DFT results

Within DFT-HSE06, Ti3Pt5 (space group P2/m) (remark: doubtful: it includes the strain energy of another functional's geometry) is found to have a formation energy of -1.02 eV/atom.